First-principles data

Substitutional rhenium on the germanium site in alpha-GeTe was studied in r2SCAN+rVV10, where its r_min(Re–Te), charge state q = +2 equals 2.73 Å, its displacement of Re from the lattice site in charge state +2 equals 0.33 Å, its r_min(Re–Te), charge state q = +1 equals 2.71 Å, its displacement of Re from the lattice site in charge state +1 equals 0.26 Å, its r_min(Re–Te), charge state q = 0 equals 2.65 Å and its displacement of Re from the lattice site in charge state 0 equals 0.22 Å.
Substitutional rhenium on the zinc site in ZnTe was studied in DD-RSH-CAM, where its r_min(Re–Te), charge state q = +2 equals 2.60 Å, its displacement of Re from the lattice site in charge state +2 equals 0.07 Å, its r_min(Re–Te), charge state q = +1 equals 2.57 Å, its displacement of Re from the lattice site in charge state +1 equals 0.06 Å, its r_min(Re–Te), charge state q = 0 equals 2.70 Å and its displacement of Re from the lattice site in charge state 0 equals 0.04 Å.